[r2SCAN + a Boltzmann size-effect model] Ir3Mo in P63/mmc, (11-20) top surface, current along [0001], single crystal with fully diffuse surfaces (remark: not checked against measurements; its bulk resistivity comes from a calculation that missed its lab check): resistivity of a 5 nm wide square wire at 295 K = 25.4 μΩ-cm, resistivity of a 10 nm wide square wire at 295 K = 20.1 μΩ-cm, resistivity of a 20 nm wide square wire at 295 K = 17.3 μΩ-cm
[r2SCAN on HSE06 geometries] rutile O2Sn in P42/mnm, Fe substitutional on Sn, charge +1, spin 3/2, about D2h symmetry, nucleus: Sn with 6 O at 2.05 to 2.12 Å, 3.69 Å from the atom with the most spin, mean of 4 alike (remark: the ground state is unsure): net unpaired spin inside the atomic Voronoi polyhedron = 0.001 electrons
[r2SCAN+rVV10] bare Ru(0001), reaction MoOF4 → MoOF3* + F*, 1.01 nm² cell (remark: this method missed its lab check on barriers; a higher saddle may lie on the way): apparent barrier (transition state vs. separated reactants) = -2.27 eV
[RPBE//rev-vdW-DF2] the reaction Ru(C2H5)Cl(CO)3* → Ru(C2H4)Cl(CO)3* + H* on Al-terminated RuAl(100): activation energy from the adsorbed reactant = 1.80 eV
[HSE06] alpha-quartz SiO2 in P3221, C on O's site next to P on Si's site, charge 0, spin 1/2, about C1 symmetry, nucleus: O with 2 Si at 1.60 to 1.63 Å, 2.85 Å from the atom with the most spin: ¹⁷O principal hyperfine coupling constant (smallest in magnitude) = 0.21 MHz, oxygen-17 hyperfine interaction tensor eigenvalue with the middle absolute value = 0.57 MHz, principal component of A(¹⁷O) with the largest absolute value = -4.17 MHz, A_iso^core(¹⁷O) = 1.07 MHz
[HSE06 on r2SCAN geometries] amorphous multicomponent oxide with In, Ga and Zn cations in a mole ratio of 1:1:4, In atom (neighbours O at 2.01, 2.09, 2.17, 2.20 and 2.22 Å; nearest metal Zn at 2.67 Å; 4.36 Å from the defect) at an O vacancy (charge +1; the missing O was bonded to 1 Ga and 3 Zn; nearest metals Ga at 1.7 Å, Zn at 1.7 Å, Zn at 2.2 Å, Zn at 2.6 Å and Zn at 2.9 Å) (remark: a learned potential made the glass; this form is never the stable one in HSE06): s-orbital spin population in the atom's PAW sphere = 0.001 electrons, on-site p spin magnetisation within the PAW radius = 0.000 electrons, on-site d spin population (PAW sphere) = 0.000 electrons
[optB88-vdW//rev-vdW-DF2] the reaction Ta(Cp)* + H* → Ta* + CpH* on Al-terminated Al3Ta(110) (remark: this method puts whole depositions too far uphill): ΔrE for separately adsorbed species = 2.14 eV
[r2SCAN+rVV10] a 4-atom Co cluster on bare TiN(100), lowest form found, unreacted with the surface (remark: this method missed its lab check; the reference is hcp Co, though this method puts fcc lower): E_form per atom (vs. bulk metal) = 1.61 eV
[transition-state theory on rev-vdW-DF2//r2SCAN+rVV10] amorphous Si3N4, surface groups: 4.3 NH2/nm² + 4.3 NH/nm², reaction Mo(C6H6)2 → Mo(C6H6)* + C6H6 at a full inhibitor layer of acetic acid (bound by AcOH + NH2* → C2H3O2* + NH3; 4.3 per nm²), less one molecule per cell,, 1.16 nm² cell, gas at 10 Pa (remark: not checked against measurements; a structure isn't fully relaxed; its edge-sharing tetrahedra may be unusually reactive; one patch of a glass that a learned potential made; the slab has a lower form; with estimated vibrations): log10(r_net / s⁻¹) per site at 150 °C, competing reactions neglected = -10.5, log10(r_net / s⁻¹) per site at 250 °C, competing reactions neglected = -8.0, log10(r_net / s⁻¹) per site at 350 °C, competing reactions neglected = -6.3
[HSE06 on r2SCAN+rVV10 geometries] antipolar Pbca-ZrO2 with 6.25% of the host cations replaced by silicon, clamped to the polar phase's (001) plane at -2% biaxial strain, in its own lowest orientation, one quasi-random Zr30Si2O64 cell (remark: not checked against measurements): ΔE relative to the polar Pca2_1 film = 10.3 meV per formula unit
[ωB97X-D3(BJ)] gaseous WOCl4(AsH3)⁻, doublet, anion of: (arsine)tetrachlorooxotungsten: narrowest Cl–W–Cl angle = 87 deg, largest chlorine–tungsten–chlorine bond angle = 157 deg, Cl-W-O bond angle = 102 deg
[PBEsol on r2SCAN+rVV10 geometries] rutile TiO2, (100) film clamped to the lattice of MoO2, space group C2, the ideal rutile cell's axes (remark: not checked against measurements): mean Z*aa(Ti) = 5.42 e, average Born effective charge of Ti along the b axis = 5.93 e, average Born effective charge of Ti along the c axis = 7.60 e, mean Z*aa(O) = -2.71 e, average Born effective charge of O along the b axis = -2.96 e, average Born effective charge of O along the c axis = -3.80 e